Computed values

corundum (aluminium oxide), complex formed by a vacant oxygen site and silicon substituting for aluminum, charge -2, spin 1/2, about C1 symmetry, nucleus: Al with 5 O at 1.88 to 2.06 Å, 2.29 Å from the atom with the most spin
functional: DD-PBE0 on HSE06 geometries
²⁷Al quadrupolar coupling constant: -18.8 MHz
Voronoi atomic spin population ρ: 0.035 electrons

w-aluminium nitride, vacant aluminum site, charge 0, spin 3/2, about C3v symmetry, nucleus: Al with 4 N at 1.89 to 1.91 Å, 5.94 Å from the atom with the most spin
functional: DFT-HSE06
²⁷Al quadrupolar coupling constant: 2.73 MHz
nuclear quadrupole coupling asymmetry η: 0.00
Voronoi atomic spin population ρ: -0.001 electrons
local p-channel spin population (PAW-sphere projection): -0.001 electrons